DFT results

Ba4CuAgAu2O8 (I4/mmm) by OFR2 (remark: doubtful: the average over energy may be far from the value at the Fermi level itself, and can even change the other way) => density of states within about 0.4 eV of the Fermi energy 0.685 states/eV per atom